Simulation summary

[r2SCAN-D4/SMD//B3LYP-D4 with 12 explicit outer waters] association equilibrium [WO4]²⁻ + C2H2O4 ⇄ [WO2(C2O4)(OH)2]²⁻ in aqueous medium, ligand, in any protonation state: oxalate (remark: not checked against measurements, and ωB97M-V/SMD's mean absolute error on binding constants is 1.8 log units): decadic logarithm of K_eq at 25 °C = 10.7
[r2SCAN-D4/SMD//B3LYP-D4 with 12 explicit outer waters] [MoO3F(OH)(H2O)]²⁻(aq) + HF(aq) ⇌ [MoO3F2(H2O)]²⁻(aq) + H2O (remark: not checked against measurements, and ωB97M-V/SMD's mean absolute error on binding constants is 1.8 log units): decadic logarithm of K_eq at 25 °C = 6.3
[ωB97M-V/C-PCM//B3LYP-D4 with no outer waters] [Sn(OH)6]²⁻(aq) + H2O2(aq) ⇌ [Sn(HO2)(OH)5]²⁻(aq) + H2O, ligand, in any protonation state: peroxide (remark: not checked against measurements, and ωB97M-V/SMD's mean absolute error on binding constants is 8.1 log units): decadic logarithm of K_eq at 25 °C = 3.6
[ωB97M-V/SMD//B3LYP-D4 with no outer waters] the aqueous equilibrium [MoO4]²⁻ + H3PO4 ⇌ [MoO2(PO4)(OH)(H2O)]²⁻, ligand, in any protonation state: phosphate (remark: not checked against measurements, and ωB97M-V/SMD's mean absolute error on binding constants is 8.1 log units): decadic logarithm of K_eq at 25 °C = 6.9, ΔG°_rxn(25 °C) = -39.2 kJ/mol
[LC-ωPBE-D3(BJ)/SMD//B3LYP-D4 with no outer waters] addition of neutral H4SiO4 to [Sb(OH)3] yielding [Sb(H3SiO4)(OH)2(H2O)] in aqueous medium, ligand, in any protonation state: silicate (remark: not checked against measurements, and ωB97M-V/SMD's mean absolute error on binding constants is 8.1 log units): decadic logarithm of K_eq at 25 °C = -1.7
[ωB97M-V/SMD//B3LYP-D4 with no outer waters] complexation of aqueous WO2(OH)2(H2O)2 by C3H4O4 to form WO2(C3H3O4)(OH)(H2O) plus 2 H2O, ligand, in any protonation state: malonate (remark: not checked against measurements, and ωB97M-V/SMD's mean absolute error on binding constants is 8.1 log units): decadic logarithm of K_eq at 25 °C = 1.4, ΔG°_rxn(25 °C) = -8.1 kJ/mol
[DLPNO-CCSD(T)/CBS//B3LYP-D4 plus ωB97M-V/SMD solvation with no outer waters] complexation reaction [HfF2(OH)2(H2O)2] + HF ⇌ [HfF3(OH)(H2O)2] + H2O in aqueous medium (remark: not checked against measurements, and ωB97M-V/SMD's mean absolute error on binding constants is 8.1 log units): decadic logarithm of K_eq at 25 °C = 10.2
[ωB97M-V/SMD//B3LYP-D4 with 12 explicit outer waters plus a DLPNO-CCSD(T) correction found without them] the aqueous equilibrium [Sn(OH)6]²⁻ + C2H4O2 ⇌ [Sn(C2H3O2)(OH)5]²⁻ + H2O, ligand, in any protonation state: acetate (remark: not checked against measurements, and ωB97M-V/SMD's mean absolute error on binding constants is 1.8 log units): decadic logarithm of K_eq at 25 °C = 5.4
[r2SCAN-D4/SMD//B3LYP-D4 with no outer waters] aqueous equilibrium [MoO3(OH)]⁻ + C3H6O3 ⇌ [MoO2(C3H4O3)(OH)(H2O)]⁻, ligand, in any protonation state: L-lactate (remark: not checked against measurements, and ωB97M-V/SMD's mean absolute error on binding constants is 8.1 log units): decadic logarithm of K_eq at 25 °C = 2.9
[r2SCAN-D4/SMD//B3LYP-D4 with 12 explicit outer waters] ligand-exchange equilibrium [MoO3(OH)]⁻ + C2H5NO2 ⇌ [MoO3(C2H4NO2)]⁻ + H2O in water, ligand, in any protonation state: acetohydroxamate (remark: not checked against measurements, and ωB97M-V/SMD's mean absolute error on binding constants is 1.8 log units): decadic logarithm of K_eq at 25 °C = 2.5
[r2SCAN-D4/SMD//B3LYP-D4 with no outer waters] complexation reaction [WO2(C3H3O4)(OH)(H2O)] + C3H4O4 ⇌ [WO2(C3H3O4)2(H2O)] + H2O in aqueous medium, ligand, in any protonation state: malonate (remark: not checked against measurements, and ωB97M-V/SMD's mean absolute error on binding constants is 8.1 log units): decadic logarithm of K_eq at 25 °C = -4.0
[DLPNO-CCSD(T)/CBS//B3LYP-D4 plus ωB97M-V/SMD solvation with no outer waters and a literature proton hydration energy] uptake of H⁺ and Cl⁻ ions by the [VO2Cl(OH)]⁻ anion in aqueous medium to form [VO2Cl2]⁻ plus H2O (remark: not checked against measurements, and ωB97M-V/SMD's mean absolute error on binding constants is 8.1 log units; a large T1 diagnostic): decadic logarithm of K_eq at 25 °C = 9.7
[ωB97M-V/C-PCM//B3LYP-D4 with no outer waters] reaction [VO(O2)(H2O)4]⁺ + H2O2 ⇌ [VO(H2O2)(O2)(H2O)3]⁺ + H2O in aqueous solution, ligand, in any protonation state: peroxide (remark: not checked against measurements, and ωB97M-V/SMD's mean absolute error on binding constants is 8.1 log units): decadic logarithm of K_eq at 25 °C = -4.7
[r2SCAN-D4/SMD//B3LYP-D4 with 12 explicit outer waters] reaction [WO(OH)3(H2O)2] + Cl⁻ + H⁺ ⇌ [WOCl(OH)2(H2O)2] + H2O in aqueous solution (remark: not checked against measurements, and ωB97M-V/SMD's mean absolute error on binding constants is 1.8 log units): decadic logarithm of K_eq at 25 °C = -1.6
[LC-ωPBE-D3(BJ)/SMD//B3LYP-D4 with no outer waters] complexation reaction [WF4(OH)(H2O)] + HF ⇌ [WF5(H2O)] + H2O in aqueous medium (remark: not checked against measurements, and ωB97M-V/SMD's mean absolute error on binding constants is 8.1 log units): decadic logarithm of K_eq at 25 °C = 2.1
[PBE0-D3(BJ)/SMD//B3LYP-D4 with 12 explicit outer waters] complexation of aqueous Ti(OH)4(H2O)2 by C3H4O4 to form TiO(C3H2O4)(H2O)3 plus 2 H2O, ligand, in any protonation state: malonate (remark: not checked against measurements, and ωB97M-V/SMD's mean absolute error on binding constants is 1.8 log units): decadic logarithm of K_eq at 25 °C = 11.6